Simulation summary

DFT (PBEsol) run on magnesium-doped ZrO2 in the polar Pca2_1 phase, Mg on 3.12% of cation sites with compensating V_O on 1.56% of O sites, uniform switching through the tetragonal structure, (111) film, ε_biax = 0%, one quasirandom Zr31MgO63 cell (remark: not checked against measurements) finished: polarisation switching barrier = 30.5 meV per formula unit, ΔE between final and initial polarization states, E_final − E_initial, with dopants kept on their original sites = 7.3 meV per formula unit, Ps along c (ΔP/2) = 49.9 μC cm⁻²
CCSD(T)//PBE0-D3(BJ) run on the gas-phase reaction Pt(acac)2 → Pt(acac) + acac, acac: acetylacetonato (remark: not checked against measurements) finished: bond dissociation energy at 298 K (as an enthalpy) = 469.5 kJ mol⁻¹
r2SCAN-D4//PBE0-D3(BJ) run on gas-phase reaction WF6 + H2O → WF5(OH) + HF (remark: not checked against measurements; the barrier from the reactants' complex may be much higher) finished: ΔH‡ (298 K), one step, relative to separated reactants = 59.4 kJ mol⁻¹
transition-state theory on ωB97M-V//r2SCAN+rVV10 run on hydroxylated low-cristobalite SiO2(101) with 4.9 non-geminal silanols per nm², etch step (*NH)2(*O)SiF + HF(g) → (*NH)(*O)SiF2···*NH2 (HF adding across the Si-N back bond; NH in place of two of the site's O neighbours), cell area 1.63 nm² (remark: r2SCAN+rVV10 missed its lab check on barriers; a lower path may exist) finished: log10 of the gas-surface reaction rate per open site in s⁻¹ at 1 Torr and 25 °C, gas phase as the initial state = -5.6, log10 of the gas-surface reaction rate per open site in s⁻¹ at 1 Torr and 250 °C, gas phase as the initial state = -2.3, log10 of the gas-surface reaction rate per open site in s⁻¹ at 1 Torr and 600 °C, gas phase as the initial state = -0.4, log10 of the rate coefficient in s⁻¹ for crossing the activation barrier from the adsorbed state, 25 °C = -2.0, log10 of the rate coefficient in s⁻¹ for crossing the activation barrier from the adsorbed state, 250 °C = 4.4, log10 of the rate coefficient in s⁻¹ for crossing the activation barrier from the adsorbed state, 600 °C = 7.8
rev-vdW-DF2//r2SCAN+rVV10 run on bare Ru(0001), reaction MoCl5 → MoCl4* + Cl* at a full inhibitor layer of 3-hexyne (bound by hexyne → C6H9* + ½ H2; 3.2 per nm²), 1.57 nm² cell (remark: not checked against measurements; an unconfirmed saddle) finished: ETS relative to the separated reactants = -0.55 eV, ΔETS, inhibited minus uninhibited surface, each at its best site = 4.53 eV
LAK on r2SCAN geometries run on InGaZnO4 (amorphous), Zn atom (bonded to 4 O; 3.72 Å from the defect) at interstitial H (charge -1; as a hydroxyl; nearest metals Zn at 2.4 Å, Ga at 2.5 Å, Ga at 2.5 Å, In at 2.7 Å and Zn at 3.2 Å) (remark: such values missed their lab check; a learned potential made the glass; metals trap two of the electrons, and in HSE06 such forms are almost never as stable as charge +1; includes a lasting rearrangement of the glass) finished: zinc-67 quadrupolar coupling C_Q = 16.6 MHz
harmonic transition-state theory on r2SCAN+rVV10//rev-vdW-DF2 run on the reaction CH3CCCCH3* → CH3CCCCH2* + H* on Al/Rh-terminated RhAl(110) (remark: the same calculation in rev-vdW-DF2 missed its lab check on barriers) finished: log10 of the forward rate constant in s⁻¹ at 200 °C = 6.2, log10 of the forward rate constant in s⁻¹ at 300 °C = 7.3, log10 of the forward rate constant in s⁻¹ at 400 °C = 8.1, log10 of the reverse rate coefficient in s⁻¹ per surface site at 300 °C, for unit coverages of the reacting species = 4.5
transition-state theory on optB88-vdW//r2SCAN+rVV10 run on Si(100)-(2×1):Cl with one Cl per dimer atom, SiCl4 adsorbed, supercell area of 1.18 nm² (remark: not checked against measurements) finished: common logarithm of k_des in s⁻¹ for the molecularly adsorbed species leaving intact at 150 °C = 12.4, common logarithm of k_des in s⁻¹ for the molecularly adsorbed species leaving intact at 250 °C = 13.0
PBEsol on r2SCAN+rVV10 geometries run on freestanding corundum-type Al2O3 (α phase, R-3c) nanosheet with (01-12) faces and a thickness of 8 cation layers, indices referred to a 4.8 × 4.8 × 13.0 Å cell, 1 O adsorbed as peroxide per 24 Å² surface cell on each side (remark: not checked against measurements) finished: surface energy σ (mean of both faces, relative to the crystal and free O2 at 0 K) = 2.5 J/m^2, 0 K formation energy E_f relative to bulk corundum (R-3c) and O2(g) = 476.3 meV per cation, oxygen adsorption energy E_ads per adatom in the peroxo configuration, with respect to the clean film and O2 (exothermic if negative) = 1.028 eV, magnitude of the vacuum-level offset between the two faces = 0.00 eV
HSE06 on r2SCAN+rVV10 geometries run on (31-40)-plane 180° domain wall of wz-AlN, kinked IDB*, kink spacing 3½ cells, migrating by kink motion, -1% biaxial strain perpendicular to the polar axis (remark: not checked against measurements; small changes of the gap are unreliable) finished: theoretical band-gap energy (of a single domain, on the supercell's k-mesh) = 5.8 eV, theoretical band-gap energy (with the walls, on the supercell's k-mesh) = 5.7 eV, valence band edge relative to the single-domain value = 0.10 eV, Ec − Ec(single domain) = -0.02 eV
harmonic transition-state theory on rev-vdW-DF2 run on CH3OH* decomposition to CH3* and OH* over the N-terminated (10-11) facet of epsilon-TaN (remark: this method missed its lab check on barriers) finished: log10 of the forward rate constant in s⁻¹ at 200 °C = 3.3, log10 of the forward rate constant in s⁻¹ at 300 °C = 5.0, log10 of the forward rate constant in s⁻¹ at 400 °C = 6.2, log10 of the reverse rate coefficient in s⁻¹ per surface site at 300 °C, for unit coverages of the reacting species = -14.4, log10 of the reactive sticking probability at 300 °C = 0.0
r2SCAN-D4/SMD//B3LYP-D4 run on aqueous reaction HF + H7F2N3Si3 (SMILES F[Si]1(F)N[SiH2]N[SiH2]N1) → SiF3(NHSiH2NHSiH2NH2), purely implicit solvation in pure water, undissociated molecules at 1 M (remark: checked against only a few measurements; the continuum hydrates HF too weakly) finished: ΔG at 25 °C = -48.6 kJ mol⁻¹
DFT (r2SCAN) run on a Si dangling bond (backed by three C) with added H near the interface of Al2O3 on 4H-SiC(0001), 0.9 Å into the 4H-SiC from interface 1, the Si face, (0001), of 4H-SiC against Al2O3 (remark: one site in one model; a lower structure may be missing; the same calculation in HSE06 missed its lab check) finished: H binding energy at fixed charge state q = 0 (free-atom reference, positive = bound) = 3.93 eV, binding energy of H relative to the gas-phase atom (Fermi energy at the valence-band maximum of 4H-SiC, positive if favourable) = 2.80 eV, binding energy relative to an isolated H atom with the Fermi level at midgap of 4H-SiC (positive = bound) = 3.93 eV, binding energy relative to an isolated H atom with the Fermi level at the conduction band minimum of 4H-SiC (positive = bound) = 3.46 eV
LAK run on La_Zr in the TiN(001)/m-ZrO2(010)/TiN(001) stack with 5.5 excess O per nm², interface #1, 8.5 Å from the electrode's outermost atomic layer, in the monoclinic phase of ZrO2, CN = 7 (O), 9.2×10¹³/cm² (remark: one site in one model; not checked against measurements) finished: formation energy at the electrode Fermi level, referenced to dhcp La and hcp Zr = 1.65 eV
hybrid DFT (HSE06) run on a-InGaZnO (In:Ga:Zn = 1:2:1), O vacancy (charge +1; the missing O was bonded to 1 In, 2 Ga and 1 Zn; nearest metals Ga at 1.8 Å, In at 1.9 Å, Ga at 2.5 Å, Zn at 2.6 Å and Ga at 3.8 Å) (remark: not checked against measurements; a learned potential made the glass) finished: energy with respect to the mean of the two adjacent charge states (positive means this state is never stable) = 1.02 eV
HSE06 on r2SCAN geometries run on amorphous In-Ga-Zn oxide (In:Ga:Zn = 4:1:1), In atom (bonded to 5 O at 2.03 to 2.18 Å), defect-free, quenched sample 4 (remark: such values missed their lab check, which had only other elements; a learned potential made the glass) finished: ¹¹⁵In quadrupolar coupling constant C_Q = 192 MHz
rev-vdW-DF2 run on CHCHCHC(ads) → CCHCHC(ads) + H(ads) on Al-terminated γ-TiAl(110) (remark: this method missed its lab check) finished: activation energy from the adsorbed reactant = 0.61 eV
ωB97M-V/SMD//B3LYP-D4 run on the aqueous cleavage of the Zr-O bond of Zr(OH)3-OSi(OH)3 (a cluster model of a silicate of Zr) by OH⁻, 3 further explicit waters, etchant at 1 mol/L, hydrolysis (remark: this method missed its lab check; includes the metal's uptake of water; the metal may hold too few waters; forms with a further bridge, which can be much lower, were left out) finished: electronic energy of the reactant complex relative to the isolated reactants = -167.4 kJ mol⁻¹, electronic activation energy ΔE‡ for breaking the Zr–O bond, referenced to infinitely separated reactants = -125.7 kJ mol⁻¹, electronic energy of the post-reaction complex with respect to the separated reactants = -147.3 kJ mol⁻¹
rev-vdW-DF2 run on the reaction C2* → 2 C* on Si-terminated TaSi2(10-12) (remark: the saddle has no imaginary mode on a rigid slab) finished: length of the breaking C-C bond at the TS = 2.37 Å, q_ads(TS), net Bader charge = -3.48 e, ΔE_ZPE‡ for the forward reaction = -0.04 eV
a collision-limit estimate on ωB97M(2)//PBE0-D3(BJ) run on gas-phase reaction BMe2(hmds) → BMe2 + hmds, hmds: bis(trimethylsilyl)amido (remark: not checked against measurements) finished: common logarithm of an upper bound on the high-pressure-limit rate constant in s⁻¹ at 200 °C = -37.9, common logarithm of an upper bound on the high-pressure-limit rate constant in s⁻¹ at 300 °C = -27.5, common logarithm of an upper bound on the high-pressure-limit rate constant in s⁻¹ at 400 °C = -20.2
rev-vdW-DF2//r2SCAN+rVV10 run on hydroxylated monoclinic ZrO2(-111) facet bearing 4.5 bridging OH groups per square nanometer, HfCl4 adsorbed on a full inhibitor layer of trimethoxy(propyl)silane (bound by Si(nPr)(OMe)3 + H* → SiC5H13O2* + CH4O; 2.3 per nm²), supercell area of 1.33 nm² (remark: not checked against measurements; includes a rearrangement of the surface) finished: non-dissociative adsorption energy (negative if bound) = -0.32 eV
a mean-field microkinetic model on rev-vdW-DF2 (worse than guessing on published processes) run on RuAl-on-RuAl(100) thermal ALD (Al-terminated starting surface, RuH2(PF3)4 pulse, then Al(CH3)3 pulse, then H2 pulse), doses: 10 Pa for 2 s then 100 Pa for 10 s then 100 Pa for 10 s, with 5 s purges (remark: this model missed its lab check; growth from the precursor alone may be false; no growth of RuAl, with solid AlP favoured; that may be false, as this functional puts deposition too far uphill; not yet steady) finished: net growth per cycle (GPC) of Al at 300 °C = 0.036 atoms/nm², net growth per cycle (GPC) of Ru at 300 °C = 0.0091 atoms/nm²
rev-vdW-DF2 run on O* on clean Cu(110), 0.93/nm² coverage (remark: the same calculation in r2SCAN+rVV10 missed its lab check) finished: E_ads (negative for stable adsorption) = -4.69 eV, adsorption energy relative to ½ O2 = -1.61 eV
r2SCAN with semicore states run on amorphous In-Ga oxide (In:Ga = 1:2), Ga atom (bonded to 4 O at 1.79 to 1.91 Å), defect-free, quenched sample 2 (remark: such values missed their lab check; a learned potential made the glass; the sign means little, as η is near 1) finished: ⁷¹Ga quadrupole coupling constant (C_Q) = -19.8 MHz
HISS run on N occupying the oxygen site in amorphous 3:1:1 In-Ga-Zn oxide, at the position of a host O atom formerly bound to In (2.09 Å), In (2.12 Å) and In (2.15 Å) (remark: a learned potential made the glass; not checked against measurements, and a related check on crystals missed; a single hole may be bound too weakly; one site in one model) finished: (+/0) thermodynamic transition level below the conduction band edge = 1.31 eV, (0/−) thermodynamic transition level below the conduction band edge = 0.18 eV, (+/0) thermodynamic transition level above the valence band edge = 1.92 eV, (0/−) thermodynamic transition level above the valence band edge = 3.05 eV
HSE06//r2SCAN+rVV10 run on hydroxylated m-HfO2(-111) (2.3 terminal and 2.3 bridging OH nm⁻²) after exchange of 4.6 OH nm⁻² for Br, reaction OH(surface) + HBr(g) → Br(surface) + H2O(g), cell area 1.31 nm² (remark: not checked against measurements) finished: mean energy of reaction for building up this coverage from zero = -0.26 eV, mean energy change of the reaction on going from 3.1 nm⁻² to this coverage = 0.08 eV
HSE06 ΔSCF on r2SCAN geometries run on β-trisilicon tetranitride, H–C complex (H_i–C_Si), charge +1, atom: N with 1 C at 1.37 Å and 2 Si at 1.82 Å, 1.4 Å from the defect (remark: such values missed their lab check) finished: ΔEB(N 1s) relative to the same site in the perfect lattice = 2.05 eV, N 1s core-level binding energy shift relative to the average over N sites in the perfect crystal = 2.15 eV
DFT (LDA) run on wurtzite Al0.67Sc0.33N with La on 8.33% of the cation sites, (0001) film at +3% biaxial strain, one quasi-random Al28Sc16La4N48 cell (remark: the same calculation in r2SCAN+rVV10 missed its lab check) finished: ε∞ (E ⊥ c) = 6.00, out-of-plane optical dielectric constant (parallel to c) = 6.27
scalar-relativistic MP2 run on isolated neutral Te–I atom pair, lowest-energy state found, with respect to the isolated atoms (remark: not checked against measurements) finished: potential energy of interaction with the atoms 2.4 Å apart = -1.665 eV
RPBE run on ZrSi2 (Cmcm), Pt on Si's site, the 4c Si site whose nearest neighbor is Si at 2.60 Å (remark: not checked against measurements) finished: E_f − E_f,min for Pt sites, Zr-rich limit bounded by zero native defect formation energy = 0.00 eV, E_f − E_f,min for Pt sites, Si-rich limit bounded by zero native defect formation energy = 0.63 eV, formation energy relative to the most stable Pt site, at the midpoint of the chemical potential range = 0.00 eV
r2SCAN-D4//ωB97X-D3(BJ) run on FeH + H⁺ + 2e⁻ channel in the electron ionization of gas-phase FeH2 (remark: not checked against measurements) finished: 0 K thermochemical threshold energy = 16.25 eV
RPBE on r2SCAN+rVV10 geometries run on one Co atom on a perfect, vacancy-free 1H-MoSe2 ML sheet (freestanding) (remark: the same calculation in r2SCAN+rVV10 missed its lab check) finished: binding energy at the global-minimum site with respect to the free atom, positive if bound = 1.58 eV, saddle-point energy for permeation relative to the free atom = -0.77 eV